Calculated properties

Compound & Symmetry & Theory & Enthalpy of formation [eV/atom] \\
\hline
Al$_3$Ca & Cmcm, orthorhombic & DFT (r2SCAN) & -0.24 \\